Calculations on Mo at the Σ5 (310)[001] symmetric tilt grain boundary in fcc Cu (solute in place of Cu, solute density per area 4.95 nm⁻²) with r2SCAN (remark: the functionals differ on the solute's moment) yield a magnetic moment of the Mo impurity of 1.50 μB.